crystal  space group  system  functional  remark  result  lab value
Ti3Cu4Al2  P63/mcm  (10-11) surface  r²SCAN  -  surface energy σ 1.9 J m-2  -
Pd2Tl  No. 62  -  r²SCAN  -  formation energy -0.2 eV per atom  -
Al2Ba3In3 (010)  No. 63  -  r²SCAN  on (010), N next to Ba, H to Ba and In  dissociation barrier of adsorbed NH3 (r2SCAN) 0.97 eV; energy barrier for dissociating gaseous NH3 on the surface (r²SCAN) 0.39 eV; energy of dissociatively adsorbed NH3 with adjacent fragments, using the r²SCAN functional -0.90 eV; r2SCAN transition-state energy for NH3 dissociation 0.389 eV  -
NbO4Sn  No. 8  Se at an interstitial site  the study of a defect (r2SCAN, against HSE06's band edges)  -  defect formation energy for a midgap Fermi level, minimized over the allowed atomic chemical potentials 2.51 eV; midgap interstitial formation energy E_form relative to the elemental phase 2.11 eV  -
Al2Ge2O8Sr  No. 15  -  HSE  -  calculated bandgap energy 5.8 eV  -
Nb3Al  P63/mmc  -  r²SCAN  -  mass density 7.21 g/cc; energy above the convex hull of competing phases 171 meV atom⁻¹; energy of cohesion 5.80 eV per atom; Fermi-level density of states 1.30 per eV per atom  Nb3Al (A15, Pm-3n): density 7.3 g/cm³
BaF7GaZn  No. 14  -  r²SCAN  -  optical dielectric constant calculated with r2SCAN 2.37  -
Au3Cu4Zn  No. 123  -  r²SCAN  -  formation energy -0.1 eV per atom  -
Ac4InTe3  Cmmm  -  r²SCAN  -  rigidity modulus 23 GPa; Young's modulus 58 GPa  -
cubic pyrochlore Ge2O7Y2  -  -  r2SCAN+rVV10  -  rigidity modulus 126 GPa; Young's modulus 318 GPa  -
F6LiNb  No. 148  -  r2SCAN+rVV10  -  energy separation to the next conduction band at the CBM 0.07 eV; closest approach in energy of the top valence band to the next lower band around the VBM 0.00 eV; effective hole mass mh* along the direction of smallest mass 13.96 m_e; hole effective mass in the heaviest direction 16.97 m_e; energy separation between the VBM and the opposite-spin valence band edge 0.00 eV; splitting between the top two valence bands at the VBM 0.05 eV  -
Rh2Si2Tb (001)  No. 139  -  learned potential, on a structure that it relaxed and DFT didn't  -  CO adsorption energy from a machine learning potential (structure relaxed with that potential, not DFT) -1.60 eV  -
Mo4Si3V  No. 140  -  r²SCAN  -  mean atomic volume 14 Å3/atom  -
La2MgSnO6  P21/c  -  r²SCAN  -  mass density 6.61 g/cc; energy above the convex hull of competing phases -13 meV atom⁻¹; energy of cohesion 6.06 eV per atom  -
Ba2LuO4  No. 139  -  r²SCAN  -  elongation of the equilibrium morphology 1; flatness of the equilibrium crystal habit 1.45; weighted surface energy of the Wulff shape 0.636 J m-2; energy of formation for a particle 5 nanometres in size -2.890 eV per atom  -
In2Se5  No. 5  -  r2SCAN+rVV10  -  rigidity modulus 9 GPa; Young's modulus 23 GPa  -
2H-BaCoO3 (10-10)  No. 194  -  r²SCAN  -  WF 3.3 eV  -
In3MgRhY (211)  No. 51  -  r²SCAN  on (211), next to Rh  dissociation barrier of adsorbed CH4 (r2SCAN) 0.88 eV; energy barrier for dissociating gaseous CH4 on the surface (r²SCAN) 0.657 eV; r2SCAN transition-state energy for CH4 dissociation 0.66 eV  -
As3RbZn4 (102)  No. 123  -  the study of adsorption in HSE06 (starting from r2SCAN's structures)  at this coverage  hydrogen adsorption energy calculated with the HSE06 hybrid functional 0.933 eV  -
CaHf(BO3)2  R-3  -  DFT-LDA  -  rigidity modulus 62 GPa; Young's modulus 162 GPa  -
Cu2Mn3O8  No. 12  -  r2SCAN+U  -  rigidity modulus 75 GPa; Young's modulus 195 GPa  -
Cu7LiN16P8 (102)  No. 82  -  r²SCAN  may be polar  surface energy σ 1.7 J m-2  -
NS3Y4  No. 139  -  r²SCAN  -  mean atomic volume 20 Å3/atom  -
MoTi  No. 65  -  r²SCAN  -  incompressibility 184 GPa  -
Ag8Ga7S8SbSe8  No. 1  -  r2SCANh  -  magnetic moment 0.0 Bohr magnetons per atom  -
BeCu2SnTe4  No. 121  -  HSE  -  calculated smallest direct gap 0.43 eV; calculated Eg (with SOC) 0.11 eV  -
Hf5N5Zr (010)  No. 12  -  r²SCAN  on (010), nearest to Hf  dissociation barrier of adsorbed H2O (r2SCAN) 0.23 eV; r2SCAN transition-state energy for H2O dissociation -0.592 eV  -
Cu5Na2O14Si4  No. 2  -  r2SCAN+U  -  mass density 3.94 g/cc; energy above the convex hull of competing phases 13 meV atom⁻¹  -
defect chalcopyrite Al2CdTe4  -  -  HSE  -  calculated bandgap energy 2.6 eV  -
cubic CdSe (110)  No. 216  -  r2SCAN+rVV10  -  E_vac − E_CBM (semilocal DFT) 4.86 eV; semilocal IP 5.94 eV  CdSe (wurtzite, P63mc): electron affinity 4.95 eV (300 K), ionisation energy 6.62 eV ((110) face, photothreshold)
Cs2NaSbCl6 double perovskite  Fm-3m  -  r2SCAN+rVV10  -  formation energy -1.9 eV per atom  -
Al3Sc2 (311)  No. 43  -  r2SCAN+rVV10  -  surface energy σ 1.7 J m-2  -